First-principles data

| crystal | symmetry | system | method | specific surface energy [J/m^2] |
|---|---|---|---|---|
| GaAl<sub>2</sub>PAs<sub>2</sub> | P3m1, #156 | (11-20) surface, 4.0 Å film | PET-OMat-S (machine-learned potential) | 0.56 |
| fluorite-type SrCl2 | Fm-3m | (111) surface, 8.0 Å film | r2SCAN+rVV10+SOC | 0.30 |